Computed values

With SG4, we obtain for BaSr2CaSeS3 (Pm) a harmonic average of the effective mass of holes over crystal directions of 0.489 mₑ. Calculations on Ba2SrY (Cmmm) with DFT-PBEsol yield an enthalpy of formation of 0.15 eV/atom. Calculations on Zn3SSeTe (Cm) (shear strain of +1.12% between the [001] and [010] directions) with DFT-PBEsol (remark: doubtful) yield a relative permittivity εr (electronic contribution, averaged over directions) of 7.644 and a zero-frequency electronic refractive index (directional average) of 2.765. Calculations on Ta2Mo2CN (Pm) with PET-OMAD-S (machine-learned potential) yield an arithmetic mean of the Voigt and Reuss shear moduli of 113.7 GPa, an aggregate Young's modulus Y (VRH) of 298.4 GPa, a Hill-averaged Poisson ratio of 0.312, a longitudinal sound velocity vl (polycrystalline) of 5.748 km/s, a polycrystalline transverse sound velocity of 3.002 km/s and a θD from the mean sound velocity of 428.3 K. Calculations on Ti3Cu4Sn2 (P-62m) with HSE12s yield an electronic density of states near the Fermi level (within about 0.2 eV) of 0.415 states/eV per atom. Experiment gives unstrained GaS (P63/mmc) a smallest direct gap of 2.83 eV (single crystal, 298 K, E0 reflection peak at zone centre, possibly excitonic, same for both polarizations). Calculations on GaS (Pnnm) (-1% uniaxial strain parallel to [100]) with RS-DDH yield a calculated Eg^dir of 3.118 eV. Calculations on InCuSn (F-43m) with DFT-PBEsol yield a second-order elastic constant C44 of 22.15 GPa, a ħω_p (directional average) of 7.836 eV, a direction-averaged ρλ of 9.558 10⁻¹⁶ Ω m², a Hill-averaged Poisson ratio of 0.345, a longitudinal sound velocity vl (polycrystalline) of 3.686 km/s and a polycrystalline transverse sound velocity of 1.792 km/s. With DFT-PBEsol, we obtain for ZrTaMo2 (Fm-3m) a second-order elastic constant C44 of 33.75 GPa, a ħω_p (directional average) of 8.195 eV, a direction-averaged ρλ of 5.088 10⁻¹⁶ Ω m², a Hill-averaged Poisson ratio of 0.391, a longitudinal sound velocity vl (polycrystalline) of 4.832 km/s and a polycrystalline transverse sound velocity of 2.045 km/s. With r2SCAN+SOC, we obtain for Mg3RhAg2 (P4/mmm) a cell volume per atom of 16.9 Å^3/atom. Calculations on Mo2Ti3Mn (R-3m) with DFT-PBEsol yield a second-order elastic constant C33 of 267.2 GPa, a second-order elastic constant C44 of 67.57 GPa, a Hill-averaged Poisson ratio of 0.340, a longitudinal sound velocity vl (polycrystalline) of 6.057 km/s, a polycrystalline transverse sound velocity of 2.986 km/s and a θD from the mean sound velocity of 406.6 K. Calculations on In2AlN3 (P3m1) (under 15 GPa) with vdW-DF-cx yield a calculated band gap of 0.57 eV. With DFT (r2SCAN), we obtain for NaZr2BiTe2 (R-3m) (at 4.5 GPa) a change in cell volume of -7.519 %.